Simulation summary

- SrBaNH in R3m: GGA-PBEsol volume 21 Å³ per atom
- 6H-SiC in P63mc, +0.5% biaxial strain in the (10-10) plane: GGA-PBEsol lowest optical phonon at the zone centre (negative if imaginary) 138.8 cm⁻¹, mean electronic relative permittivity 7.206, long-wavelength refractive index (mean over directions) 2.684; vs expt.: unstrained SiC (6H, P63mc): electronic permittivity 6.7 (300 K), refractive index 2.53 (at 2431 nm, interference)
- Ba2LiAuAs2 in P-6m2: HSE06 hybrid DFT (remark: without LO-TO splitting) highest zone-center phonon 343 cm⁻¹
- ordered BiTeSe0.5S0.5 in P-1: rev-vdW-DF2 lowest optical phonon at the zone centre (negative if imaginary) 37.45 cm⁻¹